Calculated properties

## CuAl2-type dichromium boride, point defect S_{B}, 1 in every 8 substituted
LDA results
density of states N(E) averaged over approximately E_F ± 0.4 eV: 0.871 states/eV per atom